According to r2SCAN, Ba3InGaGe2 (space group Imm2) has a real part of the relative permittivity at 633 nm of 9.2 and a dielectric loss factor ε″ at 633 nm wavelength of 15.
According to r2SCAN, Y3LaB24 (space group Pmmm) has a real part of the relative permittivity at 633 nm of 1.1 and a dielectric loss factor ε″ at 633 nm wavelength of 1.2.
According to r2SCAN, Sn2CuMgSr (space group I-4m2) has a real part of the relative permittivity at 633 nm of 4.4 and a dielectric loss factor ε″ at 633 nm wavelength of 16.
According to r2SCAN+rVV10, Sr3ZnGa (space group Cmcm) has a real part of the relative permittivity at 633 nm of -8.5 and a dielectric loss factor ε″ at 633 nm wavelength of 11.
At the r2SCAN level, Ir3Zn (space group C2/m) shows a real part of the relative permittivity at 633 nm of -10 and a dielectric loss factor ε″ at 633 nm wavelength of 36.
According to r2SCAN, GaLa3Si (space group P21/m) has a real part of the relative permittivity at 633 nm of -2.3 and a dielectric loss factor ε″ at 633 nm wavelength of 19.
At the r2SCAN level, PdRhBa2 (space group P21/m) shows a real part of the relative permittivity at 633 nm of 5.9 and a dielectric loss factor ε″ at 633 nm wavelength of 15.
According to r2SCAN, V2RhPd2 (space group I4/mmm) has a real part of the relative permittivity at 633 nm of -6.1 and a dielectric loss factor ε″ at 633 nm wavelength of 35.
At the r2SCAN level, Pd2ThY (space group Amm2) shows a real part of the relative permittivity at 633 nm of -0.18 and a dielectric loss factor ε″ at 633 nm wavelength of 16.
According to r2SCAN, Ti5NbC6 (space group C2/m) has a real part of the relative permittivity at 633 nm of 10 and a dielectric loss factor ε″ at 633 nm wavelength of 18.
According to r2SCAN, Y2Cu2Au (space group C2/m) has a real part of the relative permittivity at 633 nm of -9.8 and a dielectric loss factor ε″ at 633 nm wavelength of 12.
At the r2SCAN level, Au2AgPt (space group P4/mmm) shows a real part of the relative permittivity at 633 nm of -9.0 and a dielectric loss factor ε″ at 633 nm wavelength of 16.
At the r2SCAN level, Ni2KP2 (space group C2/m) shows a real part of the relative permittivity at 633 nm of -2.1 and a dielectric loss factor ε″ at 633 nm wavelength of 18.
According to r2SCAN, ScAu2Al (space group P63/mmc) has a real part of the relative permittivity at 633 nm of 2.5 and a dielectric loss factor ε″ at 633 nm wavelength of 13.
According to r2SCAN, Cr3N2 (space group I4/mmm) has a real part of the relative permittivity at 633 nm of 8.9 and a dielectric loss factor ε″ at 633 nm wavelength of 18.
At the r2SCAN level, Sc5BiSe4 (space group Immm) shows a real part of the relative permittivity at 633 nm of 1.1 and a dielectric loss factor ε″ at 633 nm wavelength of 4.9.
At the r2SCAN level, Ir2MoTa (space group I4/mmm) shows a real part of the relative permittivity at 633 nm of 11 and a dielectric loss factor ε″ at 633 nm wavelength of 28.
At the r2SCAN level, Zn3Mg3La2Ge3 (space group P-62m) shows a real part of the relative permittivity at 633 nm of 17 and a dielectric loss factor ε″ at 633 nm wavelength of 34.
At the r2SCAN level, C14 Fe2W shows a real part of the relative permittivity at 633 nm of 6.3 and a dielectric loss factor ε″ at 633 nm wavelength of 33.
According to r2SCAN, GaZn2Sc3 (space group P4/mmm) has a real part of the relative permittivity at 633 nm of 0.48 and a dielectric loss factor ε″ at 633 nm wavelength of 23.
At the r2SCAN level, Sn3Rh2Ti3 (space group P-62m) shows a real part of the relative permittivity at 633 nm of 1.5 and a dielectric loss factor ε″ at 633 nm wavelength of 23.
According to r2SCAN+rVV10, Y8BiSb3Te4 (space group R-3m) has a real part of the relative permittivity at 633 nm of 7.4 and a dielectric loss factor ε″ at 633 nm wavelength of 4.6.
At the r2SCAN level, Sn2CuNiLa (space group P4/nmm) shows a real part of the relative permittivity at 633 nm of 1.2 and a dielectric loss factor ε″ at 633 nm wavelength of 13.
According to r2SCAN+rVV10, Bi2Y6TeSe3 (space group C2/m) has a real part of the relative permittivity at 633 nm of 2.3 and a dielectric loss factor ε″ at 633 nm wavelength of 6.8.
At the r2SCAN+rVV10 level, Sn3Te2S (space group C2/c) shows a real part of the relative permittivity at 633 nm of 6.4 and a dielectric loss factor ε″ at 633 nm wavelength of 45.
At the r2SCAN level, In21Pd10La4 (space group C2/m) shows a real part of the relative permittivity at 633 nm of -6.5 and a dielectric loss factor ε″ at 633 nm wavelength of 23.
At the r2SCAN level, Sc2Ni3Si2 (space group Pbam) shows a real part of the relative permittivity at 633 nm of 0.72 and a dielectric loss factor ε″ at 633 nm wavelength of 24.
According to r2SCAN, Ti2RhPt (space group P4/mmm) has a real part of the relative permittivity at 633 nm of -3.7 and a dielectric loss factor ε″ at 633 nm wavelength of 24.
At the r2SCAN level, AlGa2RhSc4 (space group R-3m) shows a real part of the relative permittivity at 633 nm of 2.2 and a dielectric loss factor ε″ at 633 nm wavelength of 18.
According to r2SCAN+rVV10, BiAu2Sr (space group Fm-3m) has a real part of the relative permittivity at 633 nm of -11 and a dielectric loss factor ε″ at 633 nm wavelength of 11.
According to r2SCAN, Sn3Au2Y2 (space group Cmcm) has a real part of the relative permittivity at 633 nm of -9.9 and a dielectric loss factor ε″ at 633 nm wavelength of 29.
According to r2SCAN, FeMnCr (space group I4mm) has a real part of the relative permittivity at 633 nm of 5.4 and a dielectric loss factor ε″ at 633 nm wavelength of 24.